Calculated properties

HfNb2Se6 (C2/m), sheet, 2 layers
functional: HISS
electron work function: 5.49 eV

gamma-InSe (R3m, no. 160), Mn on the In site (Mn_In) (site 2 of 2), 1 out of 14
functional: HISS
total spin magnetic moment of the cell: 4 μ_B
largest atomic spin magnetic moment: 4.412 μ_B

WCo2Al (P4/mmm), (110) surface, 5.7 Å film
functional: PBEsol
electron work function: 4.79 eV

Cs2ScCl5 (P4/mmm, no. 123), S on the Cl site (S_Cl) (6-fold site), 1 out of 20
functional: HSE06
calculated widest band gap in the vicinity of the Fermi level: 3.192 eV
calculated gap between the highest occupied and lowest unoccupied levels: 1.248 eV
total spin magnetic moment of the cell: 1 μ_B
largest atomic spin magnetic moment: 0.499 μ_B

Cs2ScAgF6 (Fm-3m)
functional: DD-RSH-CAM
calculated widest band gap in the vicinity of the Fermi level: 9.196 eV
calculated gap between the highest occupied and lowest unoccupied levels: 9.196 eV

In5Al3As4Sb4 (R3m), neutral Al-on-In antisite (site 3 of 5), 64-atom cell, from the pure elements
functional: LDA
remark: doubtful: it includes the strain energy of another functional's geometry
energy of formation: -0.12 eV

Nb4NiP (P4/mcc, no. 124)
functional: LDA
near-Fermi-level density of states (DOS, window half-width ≈ 0.4 eV): 0.866 states/eV per atom

chalcopyrite-type ZnSiP2, Ni on the Zn site (Ni_Zn), 1 out of 8
functional: AM05
remark: doubtful: the moment doesn't fit the electron count, so bands are partly filled on this k-mesh
total spin magnetic moment of the cell: 1.333 μ_B
largest atomic spin magnetic moment: 0.625 μ_B

Ag2HgSiS4 (Pmn2_1, no. 31)
functional: HSE06
heat of formation: -0.43 eV/atom

BaCu3O4 (Cmmm), Gd substituting for Ba, 1 in 4
functional: PBEsol
near-Fermi-level density of states (DOS, window half-width ≈ 0.4 eV): 0.333 states/eV per atom
DOS spin polarization near EF: -0.55 %
largest atomic spin magnetic moment: 6.866 μ_B

Cr3Pd2 (I4/mmm, no. 139)
functional: MACE-MPA-0 (machine-learned potential)
remark: doubtful: it relaxed to a cell whose proportions differ from the given one's by over 8%; without LO-TO splitting
ω_max(Γ): 204 1/cm

Y3Zr2N4 (P-3m1, no. 164), neutral vacant Zr site (Va_Zr), 36-site supercell, all Δμ = 0 relative to the elemental phases
functional: HSE06
remark: doubtful: it includes the strain energy of another functional's geometry
energy of formation: 4.91 eV

Sc5In2GaN8 (Cm, no. 8), P on the N site (P_N) (site 7 of 8), 1 out of 32
functional: r2SCAN
a-axis length: 20.83 Å
unit-cell edge length b: 3.241 Å
lattice constant c: 5.574 Å
average distance from the dopant site to its 6 nearest neighbors: 2.443 Å
relative change in mean atomic volume: 2.345 %

InGa2AsSb2 (Pm, no. 6), neutral vacant As site (Va_As) (next to 4 Ga), 24-site supercell, all Δμ = 0 relative to the elemental phases
functional: r²SCAN+D3(BJ)-ATM
energy of formation: 3.05 eV

SrCo2O3 (Cmmm, no. 65)
functional: LDA
magnetic moment: 0.56 μB/atom

YNbO4 (P2/c, no. 13)
functional: PBEsol
CBM effective mass: 1.83 m0

BaCaCo5Ge4 (Cm, no. 8)
functional: PET-OMat-S (machine-learned potential)
bulk modulus K: 55 GPa

SrCaSCl2 (P2/m, no. 10)
functional: r²SCAN+D3(BJ)
mean interatomic distance between calcium and its 6 nearest neighbouring atoms: 2.815 Å
mean interatomic distance between strontium and its 6 nearest neighbouring atoms: 2.929 Å

TaRuNi4 (F-43m, no. 216), neutral Ru-on-Ta antisite defect (Ru_Ta), 24-atom supercell
functional: PBEsol
near-Fermi-level density of states (DOS, window half-width ≈ 0.4 eV): 1.288 states/eV per atom
DOS spin polarization near EF: -12.03 %
total spin magnetic moment of the cell: 6.177 μ_B
largest atomic spin magnetic moment: 0.367 μ_B

BaMg2MnSe4 (P2_1/m, no. 11), neutral vacant Ba site (Va_Ba), 32-atom supercell
functional: PBEsol
mean outward displacement of first-shell atoms from the defect site: 0.044 Å
maximum atomic displacement in the host lattice: 0.297 Å

BaCaCuAl (R3m), In substituting for Al, 1 in 7
functional: r2SCAN
a-axis length: 4.363 Å
lattice constant c: 24.71 Å
average distance from the dopant site to its 3 nearest neighbors: 2.637 Å
relative change in mean atomic volume: 1.178 %

VWMoRu(110) slab (F-43m, no. 216), 8.7 Å thin film
functional: PBEsol
electron work function: 4.87 eV

MgZrAg(110) slab (P4/nmm, no. 129), 11.6 Å thin film
functional: r2SCAN
mean nearest-neighbor separation: 2.845 Å
geometric slab thickness excluding atomic radii: 9.700 Å
shortest interatomic distance: 2.768 Å

LiNbO3-type ZnTiO3 (R3c, no. 161), vanadium on the Ti site, 1 out of 8
functional: r2SCAN
remark: doubtful: the run may have ended in a false, metastable or unconverged electronic or spin state
average distance from the dopant site to its 3 nearest neighbors: 1.842 Å